{"formula": "CH2C(CH)CH2 adsorbed on the (100) facet of NiAl with Al as the terminating layer", "xc": "rev-vdW-DF2", "shortest bond from adsorbate C to surface Al [Å]": 2.04, "C-H bond length within the adsorbate [Å]": 1.10, "longest C-C bond length within the adsorbate [Å]": 1.49}